{"compound": "H at an interstitial site in low-density amorphous InGaZnO4, ρ = 5.53 g cm⁻³", "system": "independent structural model 4 with 168 atoms", "method": "HISS + transition-state theory with r2SCAN prefactors", "remark": "a learned potential made the glass; the activation energy is too high, to judge by measurements; corrected for the glass's own relaxation", "Arrhenius activation energy of the defect diffusivity (q = +1, 100–400 °C) [eV]": 1.31, "log D0 (base 10, D0 in cm²/s) from the Arrhenius relation D = D0 exp(-Ea/kT), q = +1, 100 to 400 °C": -1.6}